DFT results

According to r²SCAN+rVV10, R3m BaTiO3(11-20) on P42/mnm SnO2(100) has a work of separation of 1.50 J/m², a shortest distance across of 2.01 Å and an interface dipole of -1.79 eV.
At the r²SCAN+rVV10 level, rhombohedral TeO3 (01-12) covered by trigonal SiO2 (10-10) shows a work of separation of 4.07 J/m², a shortest distance across of 1.62 Å and an interface dipole of 1.02 eV.
According to r²SCAN+rVV10, I41/amd Mo2N(001) on I4/mmm Ba2HfS4(001) (remark: this method failed a lab check: work of separation) has a work of separation of 1.26 J/m².
According to r²SCAN+rVV10, tetragonal AlInAs2 (001) [zincblende (100)] covered by tetragonal Ba2Nb5O9 (001) (remark: this method failed a lab check: work of separation) has a work of separation of 1.10 J/m².